Simulation summary

According to LDA, tetragonal AlNi₂CuTe₄ [No. 82] (remark: doubtful: it includes the strain energy of another functional's geometry) has a Cu₃AlTe₄–Ni₃AlTe₄ mixing energy (I4̄2m endmembers as reference) of 4.088 meV/atom.